Crystal & Symmetry & System & Theory & Separation of the zirconium–nitrogen neighbours most extended by the load at 0% applied tensile strain [angstrom] & Separation of the zirconium–nitrogen neighbours most extended by the load at 1% applied tensile strain [angstrom] & Separation of the zirconium–nitrogen neighbours most extended by the load at 2.5% applied tensile strain [angstrom] & Separation of the zirconium–nitrogen neighbours most extended by the load at 5% applied tensile strain [angstrom] & Separation of the zirconium–nitrogen neighbours most extended by the load at 7.5% applied tensile strain [angstrom] & Separation of the zirconium–nitrogen neighbours most extended by the load at 10% applied tensile strain [angstrom] \\
\hline
ZrN & Fm-3m, No. 225 & under uniaxial tension along [221], all other stress components relaxed & r2SCAN & 2.293 & 2.299 & 2.307 & 2.324 & 2.343 & 2.365 \\